First-principles data

compound & case & method & remark & mean initial-state O 1s binding-energy shift (relative to the same atoms without the defect) [eV] \\
\hline
a-InGaZnO4 & 14 O atoms (those within 4 Å of the defect) at an O vacancy holding two H (charge 0; as two H on metals; the missing O was bonded to 3 In and 1 Zn; nearest metals Zn at 1.9 Å, In at 2.2 Å, In at 2.2 Å, In at 2.3 Å and Zn at 3.0 Å) & DFT (r2SCAN) & not checked against measurements; a learned potential made the glass & 0.07 \\